Simulation summary

Task: estimate the hybrid DFT (HSE06) result for KSeO2F [P21/m] ([100] axis strained uniaxially by -0.8%).
Answer: computed direct band gap 5.209 eV, total energy per atom referenced to zero strain 0.133 meV/atom and uniaxial stress σ (positive in tension) -0.290 GPa

Q: What does r2SCAN+rVV10 give for Pb3ZnTe4 [R3m]?
A: The computed direct band gap is 1.269 eV.

Q: What does CAM-B3LYP+SOC give for Ti2LaKO6 [C2/m] ([010] axis strained uniaxially by -1%)?
A: The computed direct band gap is 8.216 eV.

Q: What does RS-DDH give for CdPbCaO2ICl [Cm]?
A: The computed direct band gap is 4.714 eV.

Task: estimate the GLLB-SC result for Zn2SSe [R3m] (+2% biaxial strain in the (0001) plane, other dimensions held).
Answer: computed direct band gap 2.480 eV

Q: What does N12 give for GaRbO2 [I-42d]?
A: The computed direct band gap is 3.421 eV.

Task: estimate the DFT (LDA) result for half-Heusler SnPtZr ([001] axis strained uniaxially by +1.5%).
Answer: computed direct band gap 1.529 eV

Task: estimate the hybrid DFT (HSE06) result for In2ScYN4 [Cmmm].
Answer: computed direct band gap 1.048 eV

Q: What does DFT-PBEsol give for CuLiS [P63/mmc]?
A: The computed direct band gap is 0.925 eV.

Q: What does DFT (r2SCAN) give for Cu3AgO2 [P2]?
A: The computed direct band gap is 0.580 eV.

Task: estimate the optB86b-vdW result for Na2TlPSe4 [I-42m].
Answer: computed direct band gap 1.878 eV

Task: estimate the hybrid DFT (HSE06) result for Na3Rb2CsP2 [R-3m].
Answer: computed direct band gap 0.892 eV